## MgLaPd4In2(11-20) slab [R-3m], film thickness 4.5 Å
GGA-PBEsol results
electronic DOS in a window of about ±0.2 eV centered on the Fermi energy: 0.433 states/eV per atom

## Cs2KRbTe2Se4 [Cm]
GGA-PBEsol results
hole effective mass (harmonic mean over directions): 0.520 m_0
ΔE_mix vs. Cm Cs2KRbTe6 and Cm Cs2KRbSe6: -54.27 meV atom⁻¹

## Y2Co3Ge(10-10) slab [P6_3/mmc], film thickness 9.0 Å
PBEsol+DMFT results
max. long-lived d moment (PM state): 0.761 Bohr magnetons
max. d-shell μ_inst: 1.524 Bohr magnetons
quasiparticle mass enhancement 1/Z: 1.797

## Y2Sc2AlN5 [C2/m]
r²SCAN results
hole effective mass (harmonic mean over directions): 0.419 m_0

## Mo2SSe3 [Pmc21], sheet, 2 layers
HISS results
remark: doubtful
EA: 4.42 eV

## V5Mo3 [P4/mmm], Hf substitutional on Mo (Hf_Mo) (site 2 of 2), sublattice concentration 1/12
HSEsol results
electronic DOS in a window of about ±0.4 eV centered on the Fermi energy: 0.898 states/eV per atom

## BaCa2Mg [P4mm], (110) surface, 8.7 Å film
r²SCAN results
γ_surf: 0.46 J/m^2

## NaLa2FeO6 [R-3], Sr substituting for La, 1 in 6
HSE06 results
calculated largest E_g near the Fermi energy: 2.315 eV
calculated energy gap between occupied and unoccupied states: 0.228 eV
net μ_spin per cell: 10 Bohr magnetons
largest atomic spin magnetic moment: 2.768 Bohr magnetons

## V4MoWNi2 [Cmmm]
PET-OMat-S (machine-learned potential) results
V/N: 13.4 Å³/atom

## Hf4GeSi(100) slab [I422], film thickness 9.8 Å
r²SCAN results
work function Φ: 2.99 eV

## YAuSi [P-6m2], neutral vacancy on the Si sublattice (V_Si), 36-atom supercell, referenced to the pure elements
PET-OMAD-S (machine-learned potential) results
defect formation energy: 2.11 eV

## LaNi8P2 [C2/m], neutral Ni vacancy (next to 9 Ni and 2 P), 33-atom cell, from the pure elements
HSE06 results
remark: doubtful: it includes the strain energy of another functional's geometry
defect formation energy: 1.20 eV

## Sc6Ru5Sn [C2/m], La substitutional on Sc (La_Sc) (9-fold site), sublattice concentration 1/12
r2SCAN+SOC results
electronic DOS in a window of about ±0.4 eV centered on the Fermi energy: 0.424 states/eV per atom

## Co4Pt2Cu(11-20) slab [R-3m], film thickness 6.5 Å
optB88-vdW results
net spin moment: 1.13 μB per atom

## Ca2TiRh4As3 [P-4m2], Sb substitutional on As (Sb_As) (4-fold site), sublattice concentration 1/9
rev-vdW-DF2 results
electronic DOS in a window of about ±0.4 eV centered on the Fermi energy: 0.622 states/eV per atom

## D03 Ta3W [Fm-3m], (110) surface, 6.9 Å film
HSE12 results
calculated band gap: 0.00 eV

## Sc2Pt4AlGe(010) slab [Amm2], film thickness 3.5 Å
GGA-PBEsol results
remark: doubtful
electronic DOS in a window of about ±0.2 eV centered on the Fermi energy: 0.561 states/eV per atom

## RuIrO4 [Cmmm], neutral C interstitial (C_i), 24-atom supercell, referenced to the pure elements
HSE06 results
remark: doubtful: it includes the strain energy of another functional's geometry
defect formation energy: 3.60 eV

## NbW3SSe7 [Pm], neutral vacancy on the W sublattice (V_W) (site 1 of 3), 24-atom supercell, referenced to the pure elements
optB88-vdW results
remark: doubtful: it includes the strain energy of another functional's geometry
defect formation energy: 3.48 eV

## BaNiF6(11-20) slab [R-3m], film thickness 11.0 Å
r²SCAN results
E_vac − E_VBM: 8.96 eV

## Cd3Hg9S10Se2 [Pm]
r²SCAN results
density: 6.820 g/cm3
average nearest-neighbor distance: 2.568 Å
lattice constant a: 7.298 Å
b-axis lattice constant: 4.224 Å
unit-cell edge length c: 20.85 Å
β (conventional cell): 96.69 degrees

## MnPdGa2 [P4/mmm]
PBEsol+DMFT results
calculated band gap: 0.00 eV

## CaY2As2(100) slab [P4/mbm], film thickness 3.9 Å
r2SCAN+D3(BJ) results
electronic DOS in a window of about ±0.2 eV centered on the Fermi energy: 1.258 states/eV per atom

## Mn3SiC [I4/mcm]
r²SCAN results
electronic DOS in a window of about ±0.4 eV centered on the Fermi energy: 0.465 states/eV per atom
electron spin polarization in an energy window around E_F: -24.22 %
largest atomic spin magnetic moment: 3.213 Bohr magnetons